DFT results

Calculations on rhombohedral La2CrAl3 (space group R-3m) with r2SCAN yield an elastic shear modulus of 47.4 GPa, an E of 115 GPa, a Poisson's ratio of 0.21, a mass density of 5.05 g/cc, a hydrostatic bulk modulus of 66.4 GPa and a universal elastic anisotropy index of 0.06.